Simulation summary

Na<sub>2</sub>ScO<sub>6</sub>I in R-3, no. 148 by hybrid DFT (HSE06) => calculated bandgap 4.42 eV
ScTi2Zn6 in P6/mmm, (10-10) surface, 6.4 Å film by rev-vdW-DF2 (remark: doubtful: it includes the strain energy of another functional's geometry) => surface energy σ 1.70 J m-2
Sr<sub>2</sub>CaMgCu<sub>4</sub>P<sub>4</sub> in C2/m, no. 12 by DFT (r2SCAN) => atomic volume 18.7 Å³/atom
KLiZnO<sub>2</sub> in C2/m, no. 12, Fe<sub>Zn</sub>, on 1 of 6 sublattice sites by PBEsol+SOC => total spin moment per cell 4.013 μ_B, largest local spin magnetic moment μ<sub>spin</sub> 3.345 μ_B, largest absolute orbital contribution to an atom's magnetic moment 0.129 μ_B
TaRh2 in Cmmm, (010) surface, 11.9 Å film by hybrid DFT (HSE06) => density of states within about 0.2 eV of the Fermi energy 0.319 states/eV per atom
ZrNi<sub>5</sub>B<sub>2</sub> in Immm, no. 71 by DFT (PBEsol) => atomic volume 10.3 Å³/atom
Mg<sub>5</sub>In<sub>2</sub>Ga in I4/mmm, no. 139, (1 0 0) facet, d<sub>slab</sub> = 4.5 Å by DFT (r2SCAN) => vacuum work function 3.75 eV
MgTiIrRh in F-43m, neutral Rh-on-Mg antisite, 32-atom cell, from the pure elements by DFT (r2SCAN) => defect formation enthalpy ΔH<sub>f</sub> 2.26 eV